Calculated properties

According to PBEsol+D3, ZnCdSn₂O₆ in No. 146 has a heat of formation of -1.6 eV per atom.

At the HSE06 level, CsAgTeCl6 in P312 (remark: doubtful: it includes the strain energy of another functional's geometry) shows a heat of formation of -1.0 eV per atom.

According to PBEsol, Cs₂Rb₂AgAuP₂ in No. 5 has a heat of formation of -0.4 eV per atom.

At the SevenNet-l3i5 (machine-learned potential) level, BaPtTe in P63/mmc shows a heat of formation of -1.2 eV per atom.

At the N12 level, Mg₂PdSn₂ in No. 141 shows a heat of formation of -0.4 eV per atom.

According to SCAN, Be₂GeSiAs₄ in No. 82 has a heat of formation of -0.3 eV per atom.

At the r2SCAN level, La4Se3S5 in P1 shows a heat of formation of -2.1 eV per atom.

At the HSE06 level, Ta₂Nb₂CN₃ in No. 164 shows a heat of formation of -0.9 eV per atom.